Calculated properties

compound  symmetry  system  functional  result
Cu3Nb2O8  P-1, triclinic  calculated at 600 K  r²SCAN  median heat-carrier speed in the most thermally conductive direction 2.2 km s⁻¹; median τ of heat-carrying phonons along the κ_max direction 5.1 ps
CsHoZnSe3  Cmcm, orthorhombic  calculated at 600 K  r²SCAN+rVV10  median group velocity of heat-carrying phonons along the direction of lowest thermal conductivity 1.1 km s⁻¹; median τ of heat-carrying phonons along the direction of lowest κ 7.7 ps